A Zn atom (bonded to 4 O at 1.92 to 2.09 Å) in amorphous Ga-Zn mixed oxide with a molar Ga-to-Zn ratio of 1:1 (quenched sample no. 6, free of defects) was studied in HSE06 on r2SCAN geometries (remark: such values missed their lab check; a learned potential made the glass), where its C_Q(⁶⁷Zn) equals 21.6 MHz.
Within hybrid DFT (HSE06), an O vacancy with added H near the interface of monoclinic HfO2(001) on amorphous SiO2 (1.5 Å into the monoclinic HfO2 from interface 1) (remark: one site in one model; shallow levels aren't counted; the passivant doesn't stay bonded at the defect; the defect moves or rebonds away from this site; includes a wider rearrangement of the stack; its depth differs with its charge) is found to have a favored charge state at EF = EV of monoclinic HfO2 of 3 e and an equilibrium charge state q for EF at the monoclinic HfO2 CBM of -1 e.
a single interstitial W atom in a-GeSe (defect charge +5, EF at mid-gap, mean over cells (lowest-energy site in each)) was studied in HSE06 on r2SCAN geometries (remark: not checked against measurements; a learned potential made the glass), where its solution energy with a gas-phase W atom as reference equals -4.26 eV.
Within HSE06-D3(BJ)//r2SCAN+rVV10, the etch step (*O)3SiF + HF(g) + NH3(g) → (*O)2SiF2 + *OH + NH3(g) (HF breaking the Si-O back bond, with NH3 as the proton's relay) on SiO2 (amorphous, free surface OH: 1.4 nm⁻²) (fourfold-coordinated Si, initially 1.58 Å from F and 1.63/1.63/1.65 Å from its O neighbors, 1.65 Å bond dissociates, 1.45 nm² simulation cell) (remark: r2SCAN+rVV10 missed its lab check on barriers; a barrierless path may exist; a higher saddle may lie on the way; one patch of a glass that a learned potential made; one site of one small amorphous model; the saddle covers only a later part of the step; the saddle covers only part of the step; the surface is metastable, as it has a lower form) is found to have a ΔE‡_rev (adsorbed products → TS) of 1.29 eV.
Within ωB97X-D3(BJ), the ligand redistribution TaHBr4(g) + BH3(g) → TaH2Br3(g) + BH2Br(g) is found to have a ΔS_rxn at 298 K and 1 bar of 20.5 J/(mol K) and a ΔZPVE from reactants to products of 2.5 kJ mol⁻¹.
A complex of a F substitutional on C and a C-on-Si antisite in 4H-silicon carbide [No. 186] (4H polytype, charge 0, spin 1/2, on the hexagonal site of Si and the quasi-cubic site of C, about Cs symmetry, nucleus: Si with 4 C at 1.88 to 1.91 Å, 2.8 Å from the atom with the most spin, mean of 2 alike) was studied in hybrid DFT (HSE06) (remark: the isotropic part lacks core polarization), where its eigenvalue of A(²⁹Si) closest to zero equals -20.7 MHz, its median-magnitude eigenvalue of A(²⁹Si) equals -21.2 MHz and its ²⁹Si HF tensor principal value Aii (largest in magnitude) equals -26.6 MHz.
A complex of a vacant O site and a Si substitutional on Hf in HZO [No. 7] (O position, neighbour shell 2 Hf + 1 Zr averaging 2.11 Å, spin moment 0 μB at q = 0, 1 μB at q = -1, metastable at q = -1) was studied in HSE06 + one-dimensional multiphonon theory (remark: it has rearranged away from the named sites; from an extrapolated curve; such values missed their lab check badly, and real capture can be far faster), where its electron capture cross section by direct multiphonon emission at 300 K for the defect in charge state 0 equals 4.3e-15 cm², its electron capture cross section by direct multiphonon emission at 150 K for the defect in charge state 0 equals 6.1e-15 cm², its electron capture cross section by direct multiphonon emission at 450 K for the defect in charge state 0 equals 3.4e-15 cm², its electron trapping coefficient at 300 K via direct multiphonon emission, trap charge state 0 prior to capture equals 3.7e-08 cm³/s and its local Arrhenius activation energy of the electron-capture cross-section σn at about 300 K, trap charge 0 before capture equals -0.01 eV.
Within hybrid DFT (HSE06), a complex of a Sn substitutional on Ga and a C substitutional on O in β-gallium(III) oxide [No. 12] (charge 0, spin 1/2, on the Ga site with 6 O at a mean 2.00 Å and the O site with 3 Ga at a mean 1.87 Å, about Cs symmetry, nucleus: Ga with 6 O at 1.95 to 2.11 Å, 3.36 Å from the atom with the most spin) (remark: this charge is never the stable one; the isotropic part lacks core polarization) is found to have a Fermi contact term for ⁶⁹Ga of -8.08 MHz and a b(⁶⁹Ga) (axial hf term, A∥ = a + 2b) of 0.35 MHz.
An O atom (bonded to 1 In, 1 Ga and 1 Zn at 1.83 to 2.15 Å) (the lower in coupling of 2 such) in amorphous InGaZnO4 generated with a cooling rate of 3 K/ps (quenched sample no. 6, free of defects) was studied in DFT (r2SCAN) (remark: such values missed their lab check; a learned potential made the glass), where its ¹⁷O NMR quadrupolar coupling parameter C_Q equals 4.41 MHz and its quadrupolar asymmetry equals 0.16.
the transition structure for forming Si(CH3)3 and CHF3 from SiH(CH3)3 and CF3 by gas-phase abstraction (S = 1/2 pathway) was studied in ωB97X-D3(BJ), where its length of the breaking Si–H bond equals 1.63 Å, its MBO(Si–H) for the breaking bond equals 0.64, its forming C–H bond length equals 1.57 Å and its Mayer bond order (MBO) of the C–H bond being formed equals 0.33.
An O atom (bonded to 2 Al at 1.72 to 1.76 Å with an angle of 139°; 5.2 Å from the defect's centre; 5.5 Å into the amorphous Al2O3 from the interface) at an O vacancy (charge 0; 3.0 Å into the amorphous Al2O3 from the interface) in a stack of a-ZrO2/a-Al2O3 stack was studied in HSE06 ΔSCF (remark: atoms' shifts narrowly missed their lab check; one small model of the interface), where its O 1s binding energy shift with respect to the same atom without the defect equals 0.45 eV.
Within PBEsol on HSE06 geometries, B on Al's site next to C on N's site in wurtzite AlN [P63mc] (charge +2, spin 1/2, about Cs symmetry, nucleus: Al with 3 N at 1.85 to 1.89 Å and 1 C at 2.33 Å, 2.33 Å from the atom with the most spin, mean of 2 alike) (remark: the isotropic part lacks core polarization) is found to have an isotropic hyperfine parameter a for ²⁷Al of 23.4 MHz and a b(²⁷Al) = (A∥ − A_iso)/2 of 7.12 MHz.
Within DFT (r2SCAN), oxygen interstitial (O_i) in a-In-Ga-Zn-O with In:Ga:Zn = 2:1:3 (remark: a learned potential made the glass; not checked against measurements; it may sooner change its charge at most sites; a lower hop is often missed) is found to have a standard deviation over sites of the lowest single-hop barrier (charge 0, the O-O bond passes to another pair of O) of 0.17 eV.
The band of the umbrella of CH3 bonded to C (6 modes per cell) at the reacting site after the step Si-H* + Mo(NtBu)2(NMe2)2 → Si-Mo(NtBu)2(NMe2)* + HNMe2 on Si(100)-(2×1), with one H on each dimer atom (1.2 nm² cell) was studied in DFT-PBEsol (remark: not checked against measurements; the product may have lower forms), where its IIR per cell (E ⊥ surface) equals 13 km/mol.
Within ωB97X-D3(BJ), the gas-phase protolysis Pt(CH3)3Cp + CH3C(O)OH → Pt(CH3C(O)O)(CH3)2Cp + CH4 is found to have a molar activation entropy from infinitely separated reactants along the singlet reaction path at 1 bar and 298 K of -188.6 J/(mol K) and a ΔZPVE from the separated reactants to the singlet TS of -9.6 kJ mol⁻¹.
the ligand redistribution SiH(CH3)3(g) + GeH4(g) → SiH2(CH3)2(g) + GeH3CH3(g) was studied in r2SCAN-D4//ωB97X-D3(BJ) (remark: not checked against measurements), where its 298 K activation enthalpy for the singlet channel measured from the separated-reactant asymptote equals 312.5 kJ mol⁻¹.
Within HSE06 on r2SCAN geometries, an O atom (bonded to 3 In at 2.07 to 2.17 Å) in amorphous In-Ga mixed oxide with a molar In-to-Ga ratio of 2:1 (quenched sample no. 4, free of defects) (remark: such values missed their lab check; a learned potential made the glass) is found to have a ¹⁷O NMR quadrupolar coupling parameter C_Q of 3.46 MHz.
Decohesion at a (111) layer of interstitial oxygen atoms in cobalt disilicide [No. 225] (fluorite-type structure, 2.05 O per nm² (1 per 4 primitive surface cells), charge-neutral cell, cleaved between atomic planes 1.53 Å apart, Si-terminated on both sides) was studied in DFT (r2SCAN), where its tensile stress across the cleavage plane when rigidly opened by 0.25 Å equals 26.9 GPa, its tensile stress across the cleavage plane when rigidly opened by 0.45 Å equals 30.8 GPa, its tensile stress across the cleavage plane when rigidly opened by 0.65 Å equals 28.1 GPa, its tensile stress across the cleavage plane when rigidly opened by 0.9 Å equals 22.2 GPa, its tensile stress across the cleavage plane when rigidly opened by 1.4 Å equals 9.40 GPa and its tensile stress across the cleavage plane when rigidly opened by 2.2 Å equals 2.05 GPa.
Within BEEF-vdW on rescaled rev-vdW-DF2 geometries, one Nb atom filling a single Pt vacancy 4.0 Å beneath the Si-terminated (011) facet of PtSi (shortest axis b, longest axis c) (remark: the same calculation in rev-vdW-DF2 missed its lab check on pure metals) is found to have a Nb_Pt defect formation energy with chemical potentials from solid Nb and solid Pt of 0.74 eV.
the reaction N2H4* → NH2NH* + H* on Ru(0001) precovered with 3.1 Me-amd per nm² (1.59 nm² cell, Me-amd: N,N'-dimethylacetamidinate) was studied in r2SCAN+rVV10//rev-vdW-DF2 (remark: the same calculation in rev-vdW-DF2 missed its lab check on clean surfaces' barriers; any barrier to entering the layer is left out), where its saddle-point energy with respect to the gaseous reactant equals -0.04 eV.
A Zn atom (bonded to 4 O; 3.92 Å from the defect) at an O vacancy holding one H (charge -1; as H on metal; the missing O was bonded to 1 Ga and 3 Zn; nearest metals Zn at 1.8 Å, Zn at 1.9 Å, Ga at 2.3 Å, Zn at 2.4 Å and Zn at 3.3 Å) in amorphous Ga-Zn mixed oxide with a molar Ga-to-Zn ratio of 1:2 was studied in DFT (r2SCAN) (remark: such values missed their lab check; a learned potential made the glass; metals trap two of the electrons, and in HSE06 such forms are almost never as stable as charge +1; includes a lasting rearrangement of the glass), where its C_Q(⁶⁷Zn) equals -29.0 MHz and its quadrupolar asymmetry equals 0.72.
An O atom (neighbours Ga at 1.84 Å (which has 4 O), Ga at 1.88 Å (3 O), In at 2.17 Å (6 O); 2.49 Å from the defect) at an O vacancy (charge 0; the missing O was bonded to 1 In and 2 Ga; nearest metals Ga at 1.5 Å, In at 1.6 Å, Ga at 2.6 Å, Ga at 3.3 Å and In at 3.4 Å) in amorphous In-Ga mixed oxide with a molar In-to-Ga ratio of 1:1 (convolved with a 1 eV broadening function, energies calibrated on the observed peak of ZnO) was studied in LAK with a full core hole on r2SCAN geometries (remark: not checked against measurements; a learned potential made the glass), where its O K-edge absorption cross section at the 1st of 2 peaks equals 0.86 Mb and its O K-edge absorption cross section at the 2nd of 2 peaks equals 0.87 Mb.
Within DFT (r2SCAN), a Zn atom (bonded to 4 O; 3.37 Å from the defect) at an O vacancy (charge 0; the missing O was bonded to 1 In and 3 Zn; nearest metals Zn at 1.7 Å, Zn at 1.9 Å, Zn at 2.0 Å, In at 2.6 Å and Zn at 3.1 Å) in amorphous In-Zn mixed oxide with a molar In-to-Zn ratio of 1:5 (remark: not checked against measurements; a learned potential made the glass; it may ionize in a larger cell; with the core hole its sign may differ) is found to have an initial-state Zn 1s core-level binding energy shift relative to the Zn average in the defect-free film of -0.40 eV and a Zn 1s binding energy shift without final-state effects, relative to the same atom in the absence of the defect of -0.09 eV.
A metal with a share of the trapped electrons at an O vacancy (charge 0) in amorphous oxide with a metal composition of In:Ga:Zn = 2:1:1 was studied in LAK ΔSCF on r2SCAN geometries (remark: not checked against measurements; a learned potential made the glass; some sites may ionize in a larger cell; some sites include a lasting rearrangement of the glass), where its mean shift in In 3d core-electron binding energy (ΔCEBE) across the 10 sites whose first coordination shell is 5 O, measured from the In average in the defect-free film equals -0.42 eV.